Computed values

compound & symmetry & case & theory & remark & electron band mass [m₀] & experimental value \\
\hline
NiSnCl6 & R3 & on the lattice of NiSnBr6 & DFT (LDA) & - & 5.19 & - \\
Al₄PAs₃ & #38 & - & DFT (r2SCAN) & - & 0.30 & - \\
YAlN2 & R-3m & - & DFT (LDA) & doubtful: the gap is so narrow that the bands may be inverted & 0.27 & - \\
Zn2SnO4 & Pbam & +1% biaxial strain in the (001) plane, other dimensions held & DFT (PBE) & - & 0.15 & unstrained Zn2SnO4 (Fd-3m): electron mass 0.23 m_e \\
strontium magnesium fluoride (SrMgF₄) & #31 & - & DFT (LDA) & - & 0.50 & - \\
zirconium germanate (ZrGeO₄) & #125 & - & DFT (LDA) & - & 0.99 & - \\
La3LuO6 & Cm & - & r2SCAN+rVV10 & - & 1.42 & - \\
Mo₄SSe₇ & #6 & +1.2% uniaxial strain along [100] & GFN1-xTB (tight binding) & doubtful: it relaxed to a cell whose proportions differ from the given one's by over 8% & 0.99 & - \\
Rb₃NbO₈ & #121 & -1% biaxial strain in the (100) plane & DFT (r2SCAN) & - & 2.30 & - \\
Ga₅AlN₆ & #146 & - & DFT (PBEsol) & - & 0.20 & - \\
YGa3O6 & R3 & -2% biaxial strain in the (0001) plane & DFT (PBE) & - & 0.29 & - \\
cubic perovskite potassium tantalate & - & +0.8% biaxial strain in the (111) plane & DFT (r2SCAN) & doubtful: the result may have an error that comes from the set-up or the analysis & 0.42 & unstrained KTaO3 (perovskite, Pm-3m): electron mass 0.8 m_e (density-of-states, Seebeck coefficient) \\
SnSi₂C₃ & #119 & - & DFT (PBEsol) & - & 0.30 & - \\
PbHfO3 & Pm-3m & on the lattice of PbTiO3 & DFT (PBEsol) & - & 0.24 & - \\
MgCdZnO₃ & #156 & - & DFT (PBEsol) & - & 0.16 & - \\
water (H₂O) & #102 & - & rev-vdW-DF2 & - & 0.45 & - \\